formula & space group & case & functional & result \\
\hline
CaLaO$_{2}$ & Fd$\bar{3}$m, No. 227 & - & r²SCAN & lowest principal plasma energy 3.66 eV; second-largest principal plasma energy ħω_p as a fraction of the largest 1; planar-surface α$_{s}$ 51 %; T$_{vis}$ (daylight, 10 nm thick film) 79 %; localized surface plasmon resonance quality factor −ε$_{1}$/ε$_{2}$ at 633 nm 0.21; reflectivity at 633 nm 32 % \\
AlGeO$_{3}$ & P$\bar{3}$1m, No. 162 & - & r²SCAN & total magnetic moment per atom 0.00 μ_B/atom \\
BeW$_{6}$O$_{12}$ & P1, No. 1 & - & r²SCAN & modulus of elasticity in shear 78 GPa; elastic modulus (E) 196 GPa \\
Li$_{2}$Sn(OH)$_{6}$·2H$_{2}$O & P2$_{1}$/c, No. 14 & - & HSE & calculated lowest direct bandgap 6.36 eV \\
YWB$_{4}$ & Cmmm, No. 65 & (110) surface plane & r2SCAN+rVV10 & WF 4.43 eV \\
BiN & P6$_{3}$mc, No. 186 & - & HSE & calculated E$_{gap}$ 0.55 eV \\
B$_2$Co$_3$Ho & P6/mmm, no. 191 & - & r²SCAN & heat of formation -0.45 eV per atom \\
ZnAl$_{3}$ON$_{3}$ & P3m1, No. 156 & - & r²SCAN & calculated lowest direct bandgap 3.56 eV \\